DFT results

compound; symmetry; functional; average volume per atom [Å³ per atom]
CuFe5N4; P4/mmm; r2SCAN; 9.9